crystal, space group, method, lowest optical phonon frequency at Γ (imaginary shown as negative) [1/cm]
Mg2Co2Ga3, "C2/m, #12", SevenNet-l3i5 (machine-learned potential), 82.99
TaMnIr6, P4/mmm, MACE-MPA-0 (machine-learned potential), 102.4